First-principles data

pyrochlore Pt₂Tl₂O₇ by DFT-r2SCAN -> energy of formation -0.85 eV per atom
VMg₃O₄ (space group P2/c) by r²SCAN+U (remark: without scattering by spins) -> lattice thermal conductivity along a at 300 K by the Boltzmann equation in r2SCAN+U 25.04 W/(m K), lattice thermal conductivity along b at 300 K by the Boltzmann equation in r2SCAN+U 19.63 W/(m K), lattice thermal conductivity along c at 300 K by the Boltzmann equation in r2SCAN+U 25.76 W/(m K), lattice thermal conductivity in its best direction at 300 K by the Boltzmann equation in r2SCAN+U 26.28 W/(m K), mean lattice thermal conductivity with one isotope of each element at 300 K by the Boltzmann equation in r2SCAN+U 24.23 W/(m K)
Hf₂ScSb (001) (space group I4̄) by DFT-r2SCAN -> surface energy 1.48 J/m²
rubidium metatitanate (space group Cmce) by HSE06, of the electrons alone, at long wavelengths -> birefringence 0.018, refractive index 1.648
CoFe₈ (332) (space group I4/mmm) by DFT-r2SCAN -> work function 4.12 eV
WNb₂TaS₈ (space group Imm2) by DFT-r2SCAN -> width of the clear window above the lowest plasmon 0.00 eV, width of the hyperbolic range of photon energy 0.17 eV, chroma C* 9, lightness L* 61, redness a* -2, yellowness b* -8
SrIn2P2 (space group P63/mmc) by r²SCANh -> electronic permittivity 9.42, lowest optical vibration at Γ 38 cm⁻¹, highest vibration at Γ, with the longitudinal shift 321 cm⁻¹
InSiS₃ (space group P3̄1m) by optB86b-vdW -> density 3.63 g/cm³, energy above competing phases 2 meV/atom
Al₂MgSiN₄ (space group I4̄2m) by DFT-r2SCAN -> theoretical least direct gap 4.04 eV
Zr₄SiC₃ (space group P6₃/mmc) by DFT-r2SCAN -> resistivity at 300 K 29.5 μΩ cm
Au₂RbAsS₄ (space group I222) by r²SCAN+rVV10 -> net moment 0.00 μB per atom
CuAu-ordered Ga₀.₅Al₀.₅As by DFT-HSE06 -> net moment 0.00 μB per atom